DFT (PBE) gives a sheet of AgGaSSe (remark: doubtful) a work function of 5.61 eV. rVV10 predicts that a sheet of TaMoSeTe3 (remark: doubtful) has a work function of 5.02 eV. DFT (PBEsol) predicts that a freestanding sheet of Nb₂ZrHfSe₈ (constrained to the HfZrTi₂Se₈ lattice) has a work function of 5.07 eV. DFT-LDA predicts that a freestanding sheet of CoC₂N₂S₂ has a work function of 4.65 eV. vdW-DF-C09 gives a sheet of ZrSnSSe3 a work function of 5.92 eV. DFT (PBEsol) predicts that a sheet of LaZrBr2 (+3.6% biaxial strain in its plane) (remark: doubtful) has a work function of 4.31 eV. DFT-LDA predicts that a freestanding sheet of GeIn₂Te₄ (both in-plane lattice constants changed by -1.5%) has a work function of 5.33 eV. DFT (PBEsol) predicts that a sheet of TiSeTe (on the lattice of MoSeTe) (remark: doubtful) has a work function of 4.76 eV. DFT (PBE) predicts that a freestanding sheet of tantalum diselenide has a work function of 5.39 eV. HSEsol gives a freestanding sheet of MgP₂ZrS₆ (remark: doubtful: this k-mesh is coarse for a metal) a work function of 4.25 eV. DFT-LDA predicts that a freestanding sheet of Pd₂SeTe (remark: doubtful) has a work function of 4.82 eV. DFT-LDA predicts that a freestanding sheet of SnNiO₂Cl₂ (-0.75% uniaxial strain along the shortest lattice vector) (remark: doubtful) has a work function of 4.65 eV.